Calculated properties

Calculations on L12 ZrPt3 (Pm-3m) (-1.5% biaxial strain in the (001) plane) with MACE-MPA-0 (machine-learned potential) yield a ΔE vs. the undeformed cell of 8.290 meV/atom and a mean in-plane normal stress in the tension-positive convention of -5.506 GPa.
Calculations on CdSnAsSb (R3m) (+3% uniaxial strain along [0001]) with PET-OMat-S (machine-learned potential) yield a ΔE vs. the undeformed cell of 4.660 meV/atom and a σ_uniaxial (tensile > 0) of 1.453 GPa.
Calculations on chalcopyrite CdSnP2 (+3% shear strain between [110] and [001]) with PBEsol yield a ΔE vs. the undeformed cell of 2.883 meV/atom and a stress in shear of 1.229 GPa.
Calculations on SrLaAg2Ga2 (P-3m1) (+2.4% uniaxial strain along [11-20]) with r2SCAN (remark: doubtful: the k-mesh, or the interpolation on it, may be too coarse) yield a ΔE vs. the undeformed cell of 1.245 meV/atom and a σ_uniaxial (tensile > 0) of 0.624 GPa.
Calculations on CaMgO2 (Pmmn) (+1.6% biaxial strain in the (001) plane) with AM05 yield a ΔE vs. the undeformed cell of 5.078 meV/atom and a mean in-plane normal stress in the tension-positive convention of 4.180 GPa.
Calculations on Ga4NP2As (I-42m) (+5.4% shear strain between [110] and [001]) with vdW-DF-cx yield a ΔE vs. the undeformed cell of 12.34 meV/atom and a stress in shear of 4.025 GPa.
Calculations on ordered Mg0.5Cd0.5O (R3m) (+3.6% biaxial strain in the (0001) plane, other dimensions held) with PBEsol yield a ΔE vs. the undeformed cell of 23.22 meV/atom and a mean in-plane normal stress in the tension-positive convention of 7.141 GPa.
With PET-OMat-S+D3(BJ) (machine-learned potential), we obtain for GeSbSe3 (R-3) (+0.5% uniaxial strain along [1-100]) a ΔE vs. the undeformed cell of 0.112 meV/atom and a σ_uniaxial (tensile > 0) of 0.269 GPa.
With PET-OMat-S (machine-learned potential), we obtain for TaWMo4 (Cmmm) (-2% biaxial strain in the (010) plane) a ΔE vs. the undeformed cell of 19.52 meV/atom and a mean in-plane normal stress in the tension-positive convention of -9.936 GPa.
With PBEsol, we obtain for ordered In0.6Al0.4P (I-4m2) (+2% biaxial strain in the (001) plane) a ΔE vs. the undeformed cell of 5.642 meV/atom and a mean in-plane normal stress in the tension-positive convention of 1.905 GPa.
Calculations on PbTiF6 (Fm-3m) (+3% uniaxial strain along [001], other dimensions held) with r2SCAN yield a ΔE vs. the undeformed cell of 6.496 meV/atom and a σ_uniaxial (tensile > 0) of 3.123 GPa.
Calculations on alpha-B (R-3m) (+0.75% uniaxial strain along [11-20]) with PBEsol yield a ΔE vs. the undeformed cell of 0.507 meV/atom and a σ_uniaxial (tensile > 0) of 3.127 GPa.